Compound	Symmetry	Case	Theory	Remark	(+2/+1) double donor level above the valence band [eV]	(+2/+1) double donor level below the conduction band [eV]	(+1/0) donor level above the valence band [eV]	(+1/0) donor level below the conduction band [eV]	(0/−1) acceptor level above the valence band [eV]	(0/−1) acceptor level below the conduction band [eV]
MgZnSe₂	#26	Zn_Se center, site 2b at 0.5 0.34 0.87	hybrid DFT (HSE06)	further charges may be stable	1.61	1.39	2.03	0.97	2.86	0.14